First-principles data

NiRhF6 [#148], -1.2% biaxial strain in the (0001) plane; PBEsol (remark: without LO-TO splitting); highest zone-center phonon 560 cm⁻¹
La2LuY3Bi6 [C2/m]; HISS; calculated band gap 0.00 eV
TiS2Br2 [#12]; rVV10; volume 24.4 Å³ per atom
ordered Mg0.5Zn0.5O [#65], +1% biaxial strain in the (001) plane; HSE06+BSE; refractive index at 589 nm with excitons 1.929
Cs2GeP2 [#72]; PBEsol+D3; formation energy -0.52 eV per atom
Sc5FeTe6 [#162]; WC; magnetic moment 0.22 μB per atom
VTi2SiC4 [#156], -1.5% uniaxial strain along [11-20]; HSE12s; density of states within about 0.2 eV of the Fermi level 0.197 states/eV per atom; energy relative to the unstrained cell 2.327 meV/atom; uniaxial stress, positive in tension -4.272 GPa
YCd2SbO6 [R3], +0.75% shear strain between [0001] and [11-20]; MACE-MPA-0 (machine-learned potential); lowest optical phonon at the zone centre (negative if imaginary) 80.27 cm⁻¹
BaPdAlSi2 [#107]; OFR2; density of states within about 0.2 eV of the Fermi level 0.348 states/eV per atom
ordered AlP0.8As0.2 [#119], at 2 GPa; HSE06; calculated smallest direct gap 2.316 eV
2H-CrS2 [P63/mmc], +5.4% shear strain between [11-20] and [0001]; HSE06+D3; calculated band gap 1.28 eV
ordered TaNbGe0.5Si0.5 [#99], on the lattice of Ta2Zr2GeSi; r2SCAN; density of states within about 0.2 eV of the Fermi level 0.510 states/eV per atom
ordered Zn0.4Cd0.6S0.2Se0.8 [#44], +1.5% biaxial strain in the (001) plane; PET-OMAD-S+D3(BJ) (machine-learned potential); energy relative to the unstrained cell 1.716 meV/atom; mean in-plane stress, positive in tension 0.748 GPa
ordered In0.25Al0.75P0.25Sb0.75 [#160]; PBEsol+D3(BJ); hole mass (harmonic mean over directions) 0.164 m_e
Nb4Cr [R-3m]; r2SCAN; calculated band gap 0.00 eV
half-Heusler TiPdGe, -0.75% biaxial strain in the (110) plane; HSE06; calculated band gap 0.96 eV